Computed values

When CdSc2SnO6 (No. 146) (ε = +1% along [0001], all other strain components zero) is calculated with GGA-PBEsol, the photon energy at which the absorption coefficient reaches 10 μm⁻¹ is 3.809 eV, the optical reflectance for 589 nm light is 15.66 %, the refractive index n (λ = 589 nm) is 2.310, the k (589 nm) is 0.000, the refractive index n (λ = 193 nm) is 1.964 and the k (193 nm) is 1.365.
When 4H-tin disulfide (at 2 GPa) is calculated with TASK, the photon energy at which the absorption coefficient reaches 10 μm⁻¹ is 3.058 eV, the optical reflectance for 589 nm light is 22.03 %, the refractive index n (λ = 589 nm) is 2.769, the k (589 nm) is 0.000, the refractive index n (λ = 193 nm) is 3.198 and the k (193 nm) is 1.463. Measurements on SnS2 (P-3m1) at ambient pressure find a refractive index of 2.85 (at 589 nm, middle principal value).
We ran r²SCAN on Sr5Ge3O8 (I4mm) and found that its photon energy at which the absorption coefficient reaches 10 μm⁻¹ is 2.482 eV, its optical reflectance for 589 nm light is 21.39 %, its refractive index n (λ = 589 nm) is 2.717, its k (589 nm) is 0.092, its refractive index n (λ = 193 nm) is 1.977 and its k (193 nm) is 1.054.
We ran GGA-PBEsol on Li2HgSiSSe3 (Cm) and found that its photon energy at which the absorption coefficient reaches 10 μm⁻¹ is 2.219 eV, its optical reflectance for 589 nm light is 28.21 %, its refractive index n (λ = 589 nm) is 3.234, its k (589 nm) is 0.303, its refractive index n (λ = 193 nm) is 2.503 and its k (193 nm) is 1.535.
We ran HSE on Rb2NaCoH6 (No. 164) ([0001], [1-100] shear strain component = +2.4%) and found that its photon energy at which the absorption coefficient reaches 10 μm⁻¹ is 5.062 eV, its optical reflectance for 589 nm light is 6.523 %, its refractive index n (λ = 589 nm) is 1.686, its k (589 nm) is 0.000, its refractive index n (λ = 193 nm) is 1.556 and its k (193 nm) is 0.691.
We ran PBE0 on ZrRuFeGe (No. 216) and found that its photon energy at which the absorption coefficient reaches 10 μm⁻¹ is 2.275 eV, its optical reflectance for 589 nm light is 45.45 %, its refractive index n (λ = 589 nm) is 5.128, its k (589 nm) is 0.222, its refractive index n (λ = 193 nm) is 2.522 and its k (193 nm) is 3.267.
We ran TASK on VNO5 (P4/nmm) and found that its photon energy at which the absorption coefficient reaches 10 μm⁻¹ is 2.517 eV, its optical reflectance for 589 nm light is 19.17 %, its refractive index n (λ = 589 nm) is 2.555, its k (589 nm) is 0.077, its refractive index n (λ = 193 nm) is 2.265 and its k (193 nm) is 1.088.
We ran r²SCAN on Cs2CdSbH (P21/m) (on the lattice of Cs2CdAsH) and found that its photon energy at which the absorption coefficient reaches 10 μm⁻¹ is 1.920 eV, its optical reflectance for 589 nm light is 26.86 %, its refractive index n (λ = 589 nm) is 2.982, its k (589 nm) is 0.674, its refractive index n (λ = 193 nm) is 1.216 and its k (193 nm) is 1.447.
We ran GGA-PBEsol on Na3Ag3Sb2 (No. 166) and found that its photon energy at which the absorption coefficient reaches 10 μm⁻¹ is 1.056 eV, its optical reflectance for 589 nm light is 52.34 %, its refractive index n (λ = 589 nm) is 3.507, its k (589 nm) is 3.020, its refractive index n (λ = 193 nm) is 0.756 and its k (193 nm) is 1.549.
We ran HSEsol on LaSeH (No. 187) and found that its photon energy at which the absorption coefficient reaches 10 μm⁻¹ is 3.638 eV, its optical reflectance for 589 nm light is 22.42 %, its refractive index n (λ = 589 nm) is 2.799, its k (589 nm) is 0.000, its refractive index n (λ = 193 nm) is 2.804 and its k (193 nm) is 1.954.
When LaHfSbO6 (P312) (+1% biaxial strain in the (11-20) plane) is calculated with MS1, the photon energy at which the absorption coefficient reaches 10 μm⁻¹ is 4.705 eV, the optical reflectance for 589 nm light is 11.39 %, the refractive index n (λ = 589 nm) is 2.019, the k (589 nm) is 0.000, the refractive index n (λ = 193 nm) is 2.427 and the k (193 nm) is 0.452.
We ran r²SCAN on Y2ZnSnO6 (No. 12) (at 5 GPa) and found that its photon energy at which the absorption coefficient reaches 10 μm⁻¹ is 5.237 eV, its optical reflectance for 589 nm light is 12.09 %, its refractive index n (λ = 589 nm) is 2.066, its k (589 nm) is 0.000, its refractive index n (λ = 193 nm) is 2.774 and its k (193 nm) is 0.783.
We ran HSE on H2Ca2O3 (No. 164) and found that its photon energy at which the absorption coefficient reaches 10 μm⁻¹ is 6.685 eV, its optical reflectance for 589 nm light is 6.262 %, its refractive index n (λ = 589 nm) is 1.668, its k (589 nm) is 0.000, its refractive index n (λ = 193 nm) is 2.025 and its k (193 nm) is 0.088.
We ran r²SCAN on HfZrMo4O16 (No. 5) (biaxially strained by -0.5% in the (001) plane) and found that its photon energy at which the absorption coefficient reaches 10 μm⁻¹ is 3.701 eV, its optical reflectance for 589 nm light is 17.27 %, its refractive index n (λ = 589 nm) is 2.422, its k (589 nm) is 0.000, its refractive index n (λ = 193 nm) is 2.067 and its k (193 nm) is 1.189.
We ran GGA-PBEsol on La2Ti2O5Se2 (No. 139) (with the lattice vectors of La2Hf2O5Se2) and found that its photon energy at which the absorption coefficient reaches 10 μm⁻¹ is 2.204 eV, its optical reflectance for 589 nm light is 27.91 %, its refractive index n (λ = 589 nm) is 3.193, its k (589 nm) is 0.370, its refractive index n (λ = 193 nm) is 2.054 and its k (193 nm) is 1.434.
We ran HSE on SnPb5O8 (No. 2) and found that its photon energy at which the absorption coefficient reaches 10 μm⁻¹ is 3.787 eV, its optical reflectance for 589 nm light is 16.06 %, its refractive index n (λ = 589 nm) is 2.337, its k (589 nm) is 0.000, its refractive index n (λ = 193 nm) is 1.962 and its k (193 nm) is 1.561.
We ran HSE on Cs2MnF6 (cesium hexafluoromanganate(IV)) (No. 164) and found that its photon energy at which the absorption coefficient reaches 10 μm⁻¹ is 6.623 eV, its optical reflectance for 589 nm light is 5.088 %, its refractive index n (λ = 589 nm) is 1.583, its k (589 nm) is 0.000, its refractive index n (λ = 193 nm) is 2.072 and its k (193 nm) is 0.024.
We ran r²SCAN on Li2SrGeSe4 (No. 121) (at 1 GPa) and found that its photon energy at which the absorption coefficient reaches 10 μm⁻¹ is 3.245 eV, its optical reflectance for 589 nm light is 19.92 %, its refractive index n (λ = 589 nm) is 2.612, its k (589 nm) is 0.005, its refractive index n (λ = 193 nm) is 2.035 and its k (193 nm) is 1.887.
When RbBrI6 (C2/m) (on the lattice of CsBrI6) is calculated with HSE, the photon energy at which the absorption coefficient reaches 10 μm⁻¹ is 2.418 eV, the optical reflectance for 589 nm light is 25.13 %, the refractive index n (λ = 589 nm) is 3.010, the refractive index n (λ = 193 nm) is 2.228 and the k (193 nm) is 0.236.
When tetragonal yttrium niobate is calculated with r2SCAN-L, the photon energy at which the absorption coefficient reaches 10 μm⁻¹ is 4.343 eV, the optical reflectance for 589 nm light is 15.85 %, the refractive index n (λ = 589 nm) is 2.323, the k (589 nm) is 0.000, the refractive index n (λ = 193 nm) is 2.491 and the k (193 nm) is 0.955.
When BeCu2GeS4 (I-4) is calculated with r²SCAN, the photon energy at which the absorption coefficient reaches 10 μm⁻¹ is 1.998 eV, the optical reflectance for 589 nm light is 33.62 %, the refractive index n (λ = 589 nm) is 3.549, the k (589 nm) is 0.833, the refractive index n (λ = 193 nm) is 2.324 and the k (193 nm) is 1.245.
When PF3 (phosphorus trifluoride) (No. 40) is calculated with evGW@r2SCAN, the photon energy at which the absorption coefficient reaches 10 μm⁻¹ is 11.64 eV, the optical reflectance for 589 nm light is 2.021 %, the refractive index n (λ = 589 nm) is 1.331, the k (589 nm) is 0.000, the refractive index n (λ = 193 nm) is 1.378 and the k (193 nm) is 0.000.
We ran HSE on 2H-YCuO2 (P63/mmc) (-4.5% biaxial strain in the (0001) plane, other dimensions held) and found that its photon energy at which the absorption coefficient reaches 10 μm⁻¹ is 4.160 eV, its optical reflectance for 589 nm light is 11.81 %, its refractive index n (λ = 589 nm) is 2.047, its k (589 nm) is 0.000, its refractive index n (λ = 193 nm) is 1.701 and its k (193 nm) is 0.774.
When γ-germanium telluride (No. 62) is calculated with rev-vdW-DF2, the photon energy at which the absorption coefficient reaches 10 μm⁻¹ is 0.691 eV, the optical reflectance for 589 nm light is 78.34 %, the refractive index n (λ = 589 nm) is 3.198, the k (589 nm) is 6.437, the refractive index n (λ = 193 nm) is 1.652 and the k (193 nm) is 1.982. In the lab, GeTe (R3m) shows a refractive index of 6 (polycrystal, 298 K, zero-frequency limit, electronic part only).
We ran r²SCAN on LuTaSe4 (P2/c) and found that its photon energy at which the absorption coefficient reaches 10 μm⁻¹ is 1.481 eV, its optical reflectance for 589 nm light is 39.11 %, its refractive index n (λ = 589 nm) is 3.669, its k (589 nm) is 1.518, its refractive index n (λ = 193 nm) is 1.807 and its k (193 nm) is 1.930.
When AgCNSe (No. 58) is calculated with GGA-PBEsol, the photon energy at which the absorption coefficient reaches 10 μm⁻¹ is 3.237 eV, the optical reflectance for 589 nm light is 18.17 %, the refractive index n (λ = 589 nm) is 2.485, the k (589 nm) is 0.051, the refractive index n (λ = 193 nm) is 1.794 and the k (193 nm) is 0.957.
When Ti2Hf2O7 (No. 12) (with the lattice vectors of Lu2Hf2O7) is calculated with r²SCAN, the photon energy at which the absorption coefficient reaches 10 μm⁻¹ is 4.272 eV, the optical reflectance for 589 nm light is 11.68 %, the refractive index n (λ = 589 nm) is 2.037, the k (589 nm) is 0.037, the refractive index n (λ = 193 nm) is 2.256 and the k (193 nm) is 0.973.
We ran SCAN+rVV10 on Ga6TeSe2S3 (P3m1) and found that its photon energy at which the absorption coefficient reaches 10 μm⁻¹ is 3.019 eV, its optical reflectance for 589 nm light is 25.45 %, its refractive index n (λ = 589 nm) is 3.034, its k (589 nm) is 0.062, its refractive index n (λ = 193 nm) is 1.780 and its k (193 nm) is 2.258.
We ran LAK on LaAlHfO5 (No. 15) and found that its photon energy at which the absorption coefficient reaches 10 μm⁻¹ is 5.423 eV, its optical reflectance for 589 nm light is 10.77 %, its refractive index n (λ = 589 nm) is 1.977, its k (589 nm) is 0.000, its refractive index n (λ = 193 nm) is 2.545 and its k (193 nm) is 0.655.
We ran TASK on Bi4Ge3O12 (I4/mmm) and found that its photon energy at which the absorption coefficient reaches 10 μm⁻¹ is 4.881 eV, its optical reflectance for 589 nm light is 15.10 %, its refractive index n (λ = 589 nm) is 2.271, its k (589 nm) is 0.000, its refractive index n (λ = 193 nm) is 2.808 and its k (193 nm) is 1.445. Experimentally, Bi4Ge3O12 (I-43d) has a refractive index of 2.15 (298 K).
We ran mBJ on epsilon-iron monosilicide (biaxially strained by -1.5% in the (110) plane) and found that its photon energy at which the absorption coefficient reaches 10 μm⁻¹ is 0.987 eV, its optical reflectance for 589 nm light is 51.04 %, its refractive index n (λ = 589 nm) is 4.795, its k (589 nm) is 2.365, its refractive index n (λ = 193 nm) is 2.763 and its k (193 nm) is 2.356.
We ran HSE on AuGa2PSe2 (No. 119) and found that its photon energy at which the absorption coefficient reaches 10 μm⁻¹ is 1.854 eV, its optical reflectance for 589 nm light is 29.52 %, its refractive index n (λ = 589 nm) is 3.214, its k (589 nm) is 0.694, its refractive index n (λ = 193 nm) is 2.317 and its k (193 nm) is 1.923.